DFT results

r2SCAN gives AuSc (No. 221) a density of 10.37 g/cm³, an energy above competing phases of -61 meV/atom, a cohesive energy of 4.58 eV/atom and a states at Fermi level of 0.59 per eV per atom.

r2SCAN predicts that CaHf2S4 (No. 10) has a density of 5.81 g/cm³, an energy above competing phases of 42 meV/atom, a cohesive energy of 5.73 eV/atom and a states at Fermi level of 0.32 per eV per atom.